| Compound | System | Functional | Remark | Result |
|---|---|---|---|---|
| amorphous In2O3 | O atom (bonded to 4 In; 3.51 Å from the defect) at an O vacancy holding two H (charge +2; as one H on metal and a hydroxyl; the missing O was bonded to 3 In; nearest metals In at 2.2 Å, In at 2.3 Å, In at 2.4 Å, In at 3.2 Å and In at 3.2 Å) | r2SCAN | such values missed their lab check; a learned potential made the glass | ¹⁷O quadrupole coupling C_Q (eQV_zz/h) -2.67 MHz; asymmetry parameter of the nuclear quadrupole interaction 0.72 |
| gas-phase protolysis Sc(Me-amd)Cp2 + HI → Sc(Me-amd)CpI + CpH | Me-amd: N,N'-dimethylacetamidinate | PBE0-D3(BJ)//ωB97X-D3(BJ) | the same calculation in ωB97M-V missed its lab check on activation energies | activation enthalpy at 298 K relative to the separated reactants on the singlet surface 18.0 kJ mol⁻¹ |
| gas-phase reaction MoI4 + N2H4 → Mo(NH2NH)I3 + HI | - | ωB97M-V//ωB97X-D3(BJ) | this method missed its lab check on activation energies; the saddle lies below the separated products | transition-state enthalpy relative to the separated reactants at 298 K for the triplet pathway -12.7 kJ mol⁻¹ |
| the aqueous cleavage of the Si-C bond of SiF3-C2H5 (a cluster model of a low-k film, as made or after a plasma) by water | 3 further explicit waters, in pure water, associative path | ωB97M-V/SMD//B3LYP-D4 | this method missed its lab check; in ωB97M-V/SMD it lies below a neighboring minimum, so is no barrier from that side | ΔG_TS1 relative to the sum of the isolated reactants (Si–O bond making, T = 25 °C) 32.1 kJ mol⁻¹ |
| polar o-phase (Pca21) Hf0.5Zr0.5O2 (111) layer between two grounded Rh (111) contacts | 6 cation planes thick, ordered alloy, fcc Rh strained to fit the film, abrupt single-domain model, polarization counted from cubic fluorite, with 1 O removed for each outermost cation at its top interface, at the top electrode | TASK on r2SCAN+rVV10 geometries | the same calculation in r2SCAN+rVV10 missed its lab check; includes any change in the interface's bonding | change in electron barrier height on polarisation reversal (pointing away from the electrode minus towards it) 0.36 eV |
| NH2/NH-terminated a-Si3N4 (4.3 NH2 nm⁻², 4.3 NH nm⁻²) | etch step (*N)2(*NH)Si(NH2) + HF(g) → (*N)2SiF(NH2)···*NH2 (HF adding across the Si-N back bond (to *NH), with a neighbouring group of the surface as the proton's relay), at the Si initially bonded to N at 1.71, 1.71, 1.81 and 1.85 Å, 1.16 nm² cell | RPBE//r2SCAN+rVV10 | r2SCAN+rVV10 missed its lab check on barriers; a higher saddle may lie on the way; its edge-sharing tetrahedra may be unusually reactive; one patch of a glass that a learned potential made; one site of one small amorphous model; the saddle covers only a later part of the step; the surface is metastable, as it has a lower form | energy barrier from the adsorbed reactants to the transition state 1.60 eV |
| CCF* → CF* + C* on Ir(100) | - | RPBE//rev-vdW-DF2 | - | activation barrier relative to the adsorbed reactant 0.99 eV |
| the aqueous cleavage of the Si-H bond of Si(SiH3)3-H (a cluster model of silicon) by water | 4 further explicit waters, in pure water, associative path | r2SCAN-D4/SMD//B3LYP-D4 | this method missed its lab check; the change with temperature is unreliable | per-bond log10 TST rate (rate in s⁻¹) in water alone at T = 80 °C -5.1; per-bond log10 TST rate (rate in s⁻¹) in water alone at T = 160 °C -3.6 |
| AlAs | Te–vacancy complex (Te(As)–V(Al)), charge -2, atom: As with 3 Al at 2.40 to 2.41 Å, 2.3 Å from the defect | r2SCAN ΔSCF | such values missed their lab check; one k-point can split like atoms by about 0.3 eV | As 3d core-level shift relative to the perfect crystal -1.48 eV; initial-state contribution to the As 3d core-level shift relative to the perfect crystal -1.44 eV; final-state contribution to the As 3d core-level shift relative to the perfect crystal -0.04 eV |
| gaseous Cu(SiH3)(cod) | cod: 1,5-cyclooctadiene | ωB97X-D3(BJ) | - | electric dipole moment 8.07 D |
| polar orthorhombic (Pca21) ZrO2 with S on 1.56% of the anion sites | stress-free, Zr32O63S cell | LDA | not checked against measurements | cell parameter a 5.231 angstrom; lattice constant b 5.034 angstrom; unit-cell edge c 5.035 angstrom |
| BP (F-43m) with a substitutional selenium concentration of 2.7×10²¹ cm⁻³ (6.25% of the phosphorus sublattice) | periodic charge-neutral doping, pristine r2SCAN lattice constants, SOC not included | HSE06 on r2SCAN geometries | this method missed its lab check | optical mass m_opt of the unperturbed host bands filled to the same electron concentration 0.433 m0; unscreened intraband plasma energy ħω_p of the dopant-free host with the Fermi level rigidly shifted to the same electron density 2.92 eV |